Simulation summary

PBEsol predicts that In₅GeS₄ (I4/m) has a formation energy of -0.40 eV/atom.

EAM (force field) gives the (110) surface of AuCu (Pm-3m) (6.5 Å film) a surface energy of 1.32 J/m2.

r²SCAN predicts that CsNaTe (100) (P4/nmm) (13.1 Å thick) has an electron affinity of 1.65 eV.

PET-OMAD-S (machine-learned potential) predicts that Zn-site Hf in ilmenite-type zinc metagermanate (R3̄) (1/8 substitution) has a substitution energy of -2.66 eV.